Calculated properties

Formula, System, Method, Remark, Energy relative to 0.5 perovskite SrTiO3 + 0.5 perovskite CaTiO3 [meV per formula unit]
perovskite-phase SrTiO3 with Ca occupying 4 of the Sr sites in 8 formula units, "one quasi-random structure, cell and atomic positions fully optimized", GGA-PBEsol, not checked against measurements; the perovskite cell's tilts and polarity may come from its cation order, 51.1